NH4Mo5S10·2NH3 (space group Pm) by r2SCAN+rVV10 → bulk modulus K 31 GPa
Ti3Rh2Se7S (space group Cm) by r²SCAN → bulk modulus K 61 GPa
GaNi2Mg3La3 (space group P-62m) by GGA-PBEsol → bulk modulus K 58 GPa
NiFeTiZrSb2 (space group I212121) by r2SCAN+rVV10 → bulk modulus K 147 GPa
PdCu3Ga2 (space group P-3m1) by r²SCAN → bulk modulus K 151 GPa
In3Rh2Te (space group Fmm2) by r²SCAN → bulk modulus K 101 GPa
MoSi2N4 (space group P63/mmc) by r²SCAN → bulk modulus K 109 GPa
AlSiCN (space group P3m1) by r2SCAN+rVV10 → bulk modulus K 219 GPa
Sc5As4Te (space group Immm) by r²SCAN → bulk modulus K 86 GPa
Be9Cu2Pt (space group P-4m2) by r²SCAN → bulk modulus K 154 GPa
MnThB2 (space group Pnma) by r²SCAN → bulk modulus K 101 GPa
NdNaS2 (space group R-3m) by r²SCAN → bulk modulus K 45 GPa
Pt4Au7Cd (space group P3m1) by r²SCAN → bulk modulus K 183 GPa
Sc6Ta3C8Br (space group P-3m1) by r²SCAN → bulk modulus K 165 GPa
Mo63Rh9Al8 (space group P4/mmm) by r²SCAN → bulk modulus K 256 GPa
silver antimony disulfide (space group Pnma) by r2SCAN+rVV10 → bulk modulus K 30 GPa
SnAl2Rh3 (space group P4/mmm) by r²SCAN → bulk modulus K 194 GPa
Ru2TbSi2 (space group I4/mmm) by r²SCAN → bulk modulus K 161 GPa
Cr8Y7O24 (space group Cm) by r²SCAN → bulk modulus K 201 GPa
TaSr3O6 (space group P21/c) by r²SCAN → bulk modulus K 106 GPa
NiYH3 (space group Cmcm) by r²SCAN → bulk modulus K 105 GPa
Sc8MgSiS10 (space group P-1) by LDA → bulk modulus K 82 GPa
EuGe15SiTe31 (space group P1) by r2SCAN+rVV10 → bulk modulus K 17 GPa
Zn3HgS4 (space group P63mc) by r2SCAN+rVV10 → bulk modulus K 75 GPa